First-principles data

1. process RuBr(CO)3(g) + e⁻ → Ru(CO)3(g) + Br⁺(g) + 2e⁻: r2SCAN-D4//ωB97X-D3(BJ) (remark: not checked against measurements) thermodynamic threshold (T = 0 K) 14.84 eV
2. gas-phase ion-pair formation e⁻ + ZnMe(OPh) → Zn(OPh)⁻ + CH3⁺ + e⁻: PBE0-D3(BJ)//ωB97X-D3(BJ) (remark: not checked against measurements) thermodynamic threshold (T = 0 K) 10.91 eV
3. gas-phase dissociative ionization e⁻ + Ni(OH)(Me-amd) → Ni(Me-amd) + OH⁺ + 2 e⁻, Me-amd: N,N'-dimethylacetamidinato: PBE0-D3(BJ)//ωB97X-D3(BJ) (remark: not checked against measurements) thermodynamic threshold (T = 0 K) 16.84 eV
4. process TaF3(OH)(g) + e⁻ → TaF2(OH)(g) + F⁺(g) + 2e⁻: B2GP-PLYP-D3(BJ)//ωB97X-D3(BJ) (remark: not checked against measurements) thermodynamic threshold (T = 0 K) 23.08 eV
5. electron-induced heterolysis SnCl(OH)3 → SnCl(OH)2⁺ + OH⁻ in the gas phase: r2SCAN-D4//ωB97X-D3(BJ) (remark: not checked against measurements) thermodynamic threshold (T = 0 K) 10.27 eV
6. gas-phase electron-impact dissociative ionization Sr(O2CH) + e⁻ → Sr⁺ + O2CH + 2e⁻: r2SCAN-D4//ωB97X-D3(BJ) (remark: not checked against measurements) thermodynamic threshold (T = 0 K) 10.22 eV
7. gas-phase dissociative electron attachment e⁻ + SrMe2 → SrMe⁻ + CH3: PBE0-D3(BJ)//ωB97X-D3(BJ) (remark: not checked against measurements) thermodynamic threshold (T = 0 K) 1.05 eV
8. gas-phase dissociative ionization e⁻ + SnH3Et → SnH3 + C2H5⁺ + 2 e⁻: ωB97M-V//ωB97X-D3(BJ) (remark: not checked against measurements) thermodynamic threshold (T = 0 K) 10.72 eV
9. gas-phase dissociative ionization e⁻ + MoO(NMe2)2 → Mo(NMe2)2 + O⁺ + 2 e⁻: B2GP-PLYP-D3(BJ)//ωB97X-D3(BJ) (remark: not checked against measurements) thermodynamic threshold (T = 0 K) 20.73 eV
10. MoBr4 + Cl⁻ channel of DEA to gaseous MoClBr4: r2SCAN-D4//ωB97X-D3(BJ) (remark: not checked against measurements) thermodynamic threshold (T = 0 K) -1.57 eV
11. gas-phase ion-pair formation e⁻ + GeCl2(thf) → GeCl(thf)⁺ + Cl⁻ + e⁻, thf: tetrahydrofuran: B2GP-PLYP-D3(BJ)//ωB97X-D3(BJ) (remark: not checked against measurements) thermodynamic threshold (T = 0 K) 6.46 eV
12. gas-phase dissociative ionization e⁻ + ZnCl2(NHMe2) → ZnCl(NHMe2) + Cl⁺ + 2 e⁻: B2GP-PLYP-D3(BJ)//ωB97X-D3(BJ) (remark: not checked against measurements) thermodynamic threshold (T = 0 K) 17.52 eV